Calculated properties

ScNiSi3 in Cmmm, neutral Si vacancy (site 3 of 3), 50-atom cell, from the pure elements | r2SCAN meta-GGA | ΔE_f: 2.32 eV
RhMgSi₂ in Cmcm, neutral interstitial N atom, 32 atoms/cell | r2SCAN meta-GGA | largest displacement magnitude among host-lattice atoms: 0.354 angstrom
NaSrBi, (10-10) film, about 7 Å thick (on the ordered crystal's own axes) | HISS+SOC | calculated VBM–CBM gap: 0.32 eV
TiZrI₄, neutral missing I atom (site 2 of 4) in a sheet, 36 atoms/cell | r2SCAN+D3(BJ)-ATM | VBM depth below vacuum: 4.22 eV
UIr2Si2 in I4/mmm, Hf substituting for U, 1 in 6 | GGA-PBEsol | substitution energy: -0.55 eV
WZr₂Hf₃Si₆C₁₂ in P31m | WC | density of states N(E) averaged over approximately E_F ± 0.4 eV: 0.251 states/eV per atom
RhFe₄Mo in F4̄3m | r2SCAN meta-GGA (remark: doubtful) | a-axis length: 6.713 angstrom | ρ_calc: 9.271 g/cm^3 | average nearest-neighbor distance: 2.505 angstrom | average distance from Mo to its 16 nearest neighbors: 2.813 angstrom
Al₄AgCu₃O₈ in R3̄m | GGA-PBEsol | Voigt–Reuss–Hill shear modulus: 78.42 GPa | Young's modulus (Voigt–Reuss–Hill average): 205.2 GPa | elastic stiffness c11: 297.8 GPa | elastic stiffness c12: 78.82 GPa | elastic stiffness c13: 90.18 GPa | elastic stiffness c33: 556.1 GPa